DFT results

## 4H-SiC (P63mc), Li(Si), Wyckoff 2a site, 4-fold coordinated by C, mean neighbour distance 1.88 Å
r2SCAN meta-GGA results
remark: the spin is unsure
on-site magnetic moment of Li in the -2 charge state, integrated over the PAW sphere: 0.03 Bohr magnetons

## ZnInGaO4 (R3m), Li(In)
r2SCAN meta-GGA results
remark: this charge state isn't settled
on-site magnetic moment of Li in the +1 charge state, integrated over the PAW sphere: 0.00 Bohr magnetons

## B-Ta2O5 (C2/c), Li(Ta)
r2SCAN meta-GGA results
remark: the spin is unsure; this charge state isn't settled
on-site magnetic moment of Li in the +2 charge state, integrated over the PAW sphere: -0.01 Bohr magnetons
on-site magnetic moment of Li in the +1 charge state, integrated over the PAW sphere: 0.00 Bohr magnetons
on-site magnetic moment of Li in the -1 charge state, integrated over the PAW sphere: 0.00 Bohr magnetons

## Si2ON2 (Cmc21), Li on Si's site
r2SCAN meta-GGA results
remark: the spin is unsure
on-site magnetic moment of Li in the 0 charge state, integrated over the PAW sphere: -0.01 Bohr magnetons
on-site magnetic moment of Li in the -1 charge state, integrated over the PAW sphere: -0.01 Bohr magnetons

## alpha-quartz SiO2 (P3221), Li(Si)
r2SCAN meta-GGA results
remark: this charge state isn't settled
on-site magnetic moment of Li in the +2 charge state, integrated over the PAW sphere: 0.00 Bohr magnetons
on-site magnetic moment of Li in the 0 charge state, integrated over the PAW sphere: -0.01 Bohr magnetons